Calculated properties

Q: What does r2SCAN+rVV10 give for rhombohedral LiPtSc₆I₁₂ (space group R3̄)?
A: The G-modulus is 16 GPa and the modulus of elasticity in tension is 40 GPa.

Q: What does r2SCAN+rVV10 give for orthorhombic GaAlSe₃(0 1 0) surface (space group Cmc2₁)?
A: The ionization potential is 6.37 eV.

Q: What does r²SCAN give for YbO (space group Fm-3m)?
A: The net magnetic moment μ is 0.00 μB/atom.

Q: What does HSE06+D3 give for rhombohedral Pt₂SbP₇F₂₄ (space group R3m)?
A: The computed electronic band gap Eg with SOC included is 5.09 eV, the ρ is 3.46 g/cm^3 and the E_compound − E_competing phases is 83 meV/atom.

Task: estimate the r²SCAN result for Zr2MoAl3 (space group P63/mmc).
Answer: mean formation energy of a set of vacancies 2.49 eV

Q: What does r2SCAN+rVV10 give for hexagonal Ta₃SbSe₃ (space group P6₃/m)?
A: The cell volume per atom is 22.7 Å³ per atom.

Q: What does r2SCAN+U+rVV10 give for the (110) surface of PbCu2O4 (space group I41/a)?
A: The specific surface energy is 1.50 J m⁻².

Task: estimate the r²SCAN result for double perovskite Ba₂ScTaO₆ (space group Fm3̄m).
Answer: ρ 7.09 g/cm^3, E_compound − E_competing phases -103 meV/atom and cohesive energy (E_coh) 6.81 eV per atom

Task: estimate the r²SCAN result for triclinic Ti₃₅VBeGe₃₅ (space group P1).
Answer: bulk elastic modulus 135 GPa

Q: What does r2SCAN+U ΔSCF, scaled to measurement give for BaLaSiO3N (space group P212121)?
A: The estimated lowest 4f→5d absorption energy of Ce³⁺ is 3.06 eV.

Q: What does r2SCAN+rVV10 give for monoclinic La₂MgSiN₄ (space group P2₁/m)?
A: The net magnetic moment μ is 0.00 μB/atom.

Task: estimate the r²SCAN result for rhombohedral NaBiS₂ (space group R3̄m).
Answer: formation energy per atom -0.88 eV per atom

Q: What does r²SCAN give for monoclinic Mn₅Co₃B₃₂ (space group P2/m)?
A: The cell volume per atom is 7.2 Å³ per atom.

Q: What does r²SCAN give for monoclinic VTcSi₄(1 0 2̄) surface (space group P2₁/m)?
A: The workfunction is 4.52 eV.

Q: What does r²SCAN give for a neutral N monovacancy in tetragonal V₂W₁₀N₁₃ (space group P4/mbm)?
A: The vacancy-induced change in total magnetic moment is 0.01 μ_B.

Task: estimate the an estimate of Ce³⁺'s light (r2SCAN+U ΔSCF and a learned potential's force constants) result for rhombohedral Gd₃YO₆ (space group R3̄).
Answer: estimated Stokes shift of the Ce³⁺ emission 0.30 eV and est. emission FWHM per band (Ce³⁺ doublet, 300 K) 238 meV

Task: estimate the r²SCAN result for tetragonal MnCoPtSn (space group P4₂/mmc).
Answer: bulk elastic modulus 161 GPa

Q: What does r2SCAN+rVV10 give for KTl6MoP8O16F16 (space group C2/m)?
A: The cell volume per atom is 16.0 Å³ per atom.

Q: What does r²SCAN give for monoclinic Co₁₆Al₁₄SiB (space group Cm)?
A: The formation energy per atom is -0.47 eV per atom.

Q: What does r²SCAN give for triclinic GaAl₁₂ (space group P1̄)?
A: The bulk elastic modulus is 90 GPa.

Q: What does r2SCAN+rVV10 give for BaCaTe2 (space group P63/mmc)?
A: The bulk elastic modulus is 36 GPa.

Q: What does r²SCAN give for the (0001) surface of Hf3In2N2 (space group R-3m) (remark: on (0001), next to In)?
A: The DFT-r2SCAN reaction barrier for H₂O dissociation starting from the free molecule and clean surface is 0.80 eV, the energy barrier for H₂O dissociation from the molecularly adsorbed state (r²SCAN) is 1.07 eV, the r2SCAN transition-state energy for H₂O dissociation is 0.8 eV and the r²SCAN co-adsorption energy of adjacent H₂O fragments is 0.02 eV.

Task: estimate the r2SCAN+rVV10 result for hexagonal GaWO₃(OH)₃ (space group P6₃).
Answer: net magnetic moment μ 0.00 μB/atom

Q: What does r²SCAN give for rhombohedral Ag₄GaTa₃O₁₂(022̄1) surface (space group R3̄)?
A: The specific surface energy is 0.88 J m⁻².

Q: What does r²SCAN give for cubic Mg₂PtGa(1 1 0) surface (space group F4̄3m)?
A: The specific surface energy is 0.72 J m⁻².

Q: What does r²SCAN give for tetragonal Li₂MgSiTe₄ (space group I4̄)?
A: The formation energy per atom is -0.76 eV per atom.

Task: estimate the r²SCAN result for hexagonal Nb₃Al₂C₂ (space group P6̄m2).
Answer: G-modulus 79 GPa and modulus of elasticity in tension 204 GPa

Q: What does r2SCAN+rVV10 give for beta-KBiSe₂?
A: The ρ is 5.64 g/cm^3, the E_compound − E_competing phases is -66 meV/atom and the cohesive energy (E_coh) is 3.14 eV per atom.

Q: What does r²SCAN give for orthorhombic ordered In₀.₅Ga₀.₅N (space group Pna2₁)?
A: The ion-clamped dielectric constant (r²SCAN) is 6.57.

Q: What does HSEsol give for triclinic Cs₂₀BiAs₃S₁₆F₈ (space group P1)?
A: The cell volume per atom is 35.6 Å³ per atom.

Task: estimate the r²SCAN result for cubic Hf₆Pd₁₆Al₇ (space group Fm3̄m).
Answer: G-modulus 65 GPa and modulus of elasticity in tension 173 GPa

Q: What does r²SCAN give for rhombohedral Mg₄InTe₃₀O₆₅ (space group R3̄)?
A: The formation energy per atom is -1.24 eV per atom.